According to DFT (PBEsol), a slab cut parallel to the (10-10) plane of MgRh2 (t ≈ 13 Å, outermost Mg atoms replaced with Al) has a work function of 4.62 eV.
At the DFT (PBEsol) level, a (1 1 0)-oriented tetragonal InRh5Sc4 surface [P4/mmm, No. 123] (film thickness 9.1 Å) shows a work function of 4.19 eV.
At the HSE06 hybrid DFT level, a (1 1 0)-oriented tetragonal Al4NiRh5 surface [P4/mmm, No. 123] (film thickness 6.3 Å) shows a work function of 4.64 eV.
At the r2SCAN+SOC level, a (1 0 0)-oriented tetragonal AgAl surface [P4/mmm, No. 123] (film thickness 12.8 Å) shows a work function of 4.14 eV.
At the HSEsol level, a (1 0 0)-oriented monoclinic CoHf2Sn surface [P2_1/m, No. 11] (film thickness 16.3 Å) shows a work function of 4.40 eV.
At the r2SCAN meta-GGA level, the (010) surface of FePt3Ni4 [Immm] (9.4 Å film) shows a work function of 5.11 eV.
According to HSE12s, a (1 0 0)-oriented tetragonal Pd3Rh surface [I4/mmm, No. 139] (film thickness 7.7 Å) (remark: doubtful) has a work function of 4.97 eV.
At the DFT (PBEsol) level, the (110) surface of Nb4Ru5Zn [P4/mmm] (4.4 Å film) shows a work function of 4.57 eV.
At the DFT (PBEsol) level, a (1 1 0)-oriented orthorhombic palladium monosilicide surface (film thickness 5.8 Å) shows a work function of 4.77 eV.
At the r2SCAN meta-GGA level, a (1 1 0)-oriented tetragonal CGeSi surface [I4_1md, No. 109] (film thickness 3.6 Å) shows a work function of 4.69 eV.
At the DFT (PBEsol) level, the (110) surface of Y3Ag2Al [P4/mmm] (10.1 Å film) shows a work function of 3.45 eV.
At the r2SCAN meta-GGA level, the (110) surface of Ta4Nb2C5 [C2/m] (9.0 Å film) shows a work function of 3.56 eV.
According to rev-vdW-DF2, a (1 1 0)-oriented orthorhombic Al2CuIr surface [Cmme, No. 67] (film thickness 6.4 Å) has a work function of 5.07 eV.
At the r2SCAN meta-GGA level, a slab cut parallel to the (311) plane of purple plague (t ≈ 13 Å, outermost Al atoms replaced with In) shows a work function of 4.57 eV.
According to r2SCAN meta-GGA, a slab cut parallel to the (100) plane of Fe7Ni3 (film thickness ~13 Å, {110}-oriented with respect to the parent cubic axes, Co in place of the outermost Fe) has a work function of 4.32 eV.
At the HSE06 hybrid DFT level, a slab cut parallel to the (001) plane of Ca3In2Mg2 (~10 Å thick, indexed on the ordered crystal's axes, outermost Ca replaced by Ba) shows a work function of 1.98 eV.
According to HISS, a (11-20)-oriented hexagonal nickel carbide surface [P6_322, No. 182] (film thickness 9.0 Å) has a work function of 4.71 eV.
According to GAM, the point defect V_{O}^× (site 2 of 3) in a sheet of copper germanate (calculated in a cell of 30 atoms) (remark: not the ground state; doubtful) has a work function of 6.34 eV.
According to r2SCAN+rVV10, the (100) surface of HfNiGe2 [Pmn21] (5.8 Å film) has a work function of 4.29 eV.
At the r2SCAN meta-GGA level, the (110) surface of Ta3Mo4Cr [P4/mmm] (8.9 Å film) shows a work function of 4.62 eV.
According to PBEsol+SOC, a (0 0 1)-oriented cubic BaIr2 surface [P4_332, No. 212] (film thickness 10.0 Å) has a work function of 3.32 eV.
At the OFR2 level, a (10-10)-oriented hexagonal Cu2V surface [P6/mmm, No. 191] (film thickness 10.7 Å) shows a work function of 5.06 eV.
According to r2SCAN meta-GGA, the (100) surface of SrRuP [P4/nmm] (8.0 Å film) has a work function of 3.44 eV.
At the MS-B86bl level, a (0001)-oriented rhombohedral manganese(II) nitride surface [R-3c, No. 167] (film thickness 9.1 Å) shows a work function of 4.88 eV.
At the r2SCAN+D3(BJ) level, a (1 1 0)-oriented cubic AgMgPdY surface [F-43m, No. 216] (film thickness 7.2 Å) shows a work function of 3.50 eV.
At the DFT-LDA level, a (11-20)-oriented trigonal Ag4AuIn surface [P3m1, No. 156] (film thickness 4.4 Å) shows a work function of 4.73 eV.
According to DFT (PBEsol), a (10-10)-oriented hexagonal AsMoNi surface [P-62m, No. 189] (film thickness 15.5 Å) has a work function of 4.31 eV.
According to r2SCAN+D3(BJ)-ATM+SOC, an ultrathin sheet of rhombohedral Hf2Te6Ti [R-3, No. 148] (2-layer slab) (remark: doubtful) has a work function of 4.84 eV.
At the HSE06 hybrid DFT level, a (1 1 0)-oriented orthorhombic GeNi5 surface [Cmme, No. 67] (film thickness 6.0 Å) (remark: doubtful) shows a work function of 4.60 eV.
At the SCAN+rVV10 level, a (1 1 0)-oriented tetragonal AgPtY2 surface [P4/mmm, No. 123] (film thickness 7.4 Å) shows a work function of 3.34 eV.
According to r2SCAN meta-GGA, a (10-10)-oriented trigonal AgAl2Au2Sr surface [P-3m1, No. 164] (film thickness 11.5 Å) has a work function of 4.27 eV.
According to DFT (PBEsol), a (10-10)-oriented trigonal Co3HfZr2 surface [P-3m1, No. 164] (film thickness 11.5 Å) has a work function of 3.75 eV.